Simulation summary

SiH3(NiPr2) adsorbed on hydroxylated wurtzite ZnO(0001), with 5.6 bridging OH per nm², coverage 0.92 per nm², intact by r2SCAN+rVV10 (remark: the slab has an unscreened polarization field; at best metastable, as a reacted form is lower in r2SCAN+rVV10; a bond of the surface opens) => slab deformation energy 1.74 eV, ΔE_def of the adsorbate 2.92 eV, interaction energy between the deformed adsorbate and the deformed surface -6.14 eV, dispersion component of the adsorption energy from the nonlocal correlation functional -0.46 eV
Mo(C6H6)2 on OH/H-terminated Si(100)-(2×1), one of each per dimer, with the OH groups all on one side of the dimer row, molecular adsorbate, areal density 0.85 nm⁻² by r2SCAN+rVV10 (remark: the surface is metastable, as it has a lower form) => slab deformation energy 0.20 eV, ΔE_def of the adsorbate 0.07 eV, interaction energy between the deformed adsorbate and the deformed surface -1.15 eV